DFT results

rhombohedral elemental antimony by DFT-LDA (remark: doubtful: the k-mesh, or the interpolation on it, may be too coarse) => electronic density of states near the Fermi level (within about 0.4 eV) 0.154 states/eV per atom
L12 VCo3, Rh substitutional on Co, 1 in 24 by GAM => electronic density of states near the Fermi level (within about 0.4 eV) 1.201 states/eV per atom